DFT results

## γ-cobalt(II) metavanadate (space group P-1, triclinic), (110)-oriented surface, O termination above half a plane of O, O, V and V<sub>2</sub>O<sub>2</sub>, from the bulk band edges
HSE results
ionization potential (IP): 8.51 eV

## MnSeO<sub>4</sub>·5H<sub>2</sub>O (space group P-1, triclinic), (01-1)-oriented surface, H (out of OH<sub>2</sub>) termination above H, O, OH (out of O<sub>2</sub>H), H, O (out of O<sub>2</sub>H), O, SeH<sub>2</sub>, OH (out of OH<sub>2</sub>) and H, from the bulk band edges
HSE results
ionization potential (IP): 6.40 eV

## SrNi2V2O8 (space group I41cd), (110) surface, ending in half a plane of O over O (out of NiV2O4), NiV2O3 (out of NiV2O4), half a plane of O, O, Sr2Ni2O2, O and 2 O, from the bulk band edges
r2SCAN+U results
ionization potential (IP): 8.54 eV

## Ag2S2O7 (space group P-1), (001) surface, ending in half a plane of O over half a plane of O and S, from the bulk band edges
HSE results
ionization potential (IP): 8.84 eV